According to DFT-r2SCAN, H at an interstitial site in amorphous In-Ga oxide (In:Ga = 1:1 at. ratio) (180-atom cell, configuration 2, Fermi energy at the conduction band edge, ½H2 reference) (remark: a learned potential made the glass; not checked against measurements) has a formation energy at the most stable site (charge +1) of -1.21 eV and a formation energy at the most stable site (charge -1, counting only the hydride at -1) of 1.05 eV. According to DD-PBE0, H at an interstitial site in amorphous In-Zn oxide (In:Zn = 1:1 at. ratio) (162-atom cell, configuration 3, Fermi energy at the conduction band edge, ½H2 reference) (remark: a learned potential made the glass; not checked against measurements; includes a lasting rearrangement of the glass) has a formation energy at the most stable site (charge -1, as a hydroxyl beside two trapped electrons) of 0.50 eV. At the DFT-HSE06 level, interstitial H in amorphous In-Ga-Zn-O with an In:Ga:Zn atomic ratio of 4:1:1 (174-atom cell, configuration 4, Fermi energy at the conduction band edge, ½H2 reference) (remark: a learned potential made the glass; not checked against measurements; the trap may ionise in a larger cell; includes a lasting rearrangement of the glass) shows a formation energy at the most stable site (charge -1, as a hydroxyl beside two trapped electrons) of 0.22 eV. At the HSE06 (relaxed in HSE06) level, H_i in amorphous InGaZnO4 with a low mass density of 4.75 g/cm³ (168-atom cell, configuration 8, Fermi energy at the conduction band edge, ½H2 reference) (remark: a learned potential made the glass; not checked against measurements) shows a formation energy at the most stable site (charge +1) of -1.30 eV and a formation energy at the most stable site (charge -1, counting only the hydride at -1) of 0.23 eV.